Computed values

Compound & Space group & System & Functional & Result \\
\hline
In2AlNSb2 & P3m1 & at 6 GPa & DFT-r2SCAN & volume change -8.462 % \\
NbRe3 & P42/mmc & - & DFT-r2SCAN & DOS within ~0.2 eV of E_F 0.820 states/eV per atom \\
Cs2H2SSe & Pm & on the lattice of Rb2H2SSe & DFT-r2SCAN & calculated E_gap 3.40 eV \\
La2Ge2Se & R-3m & at 8 GPa & DFT (LDA) & DOS within ~0.2 eV of E_F 0.330 states/eV per atom \\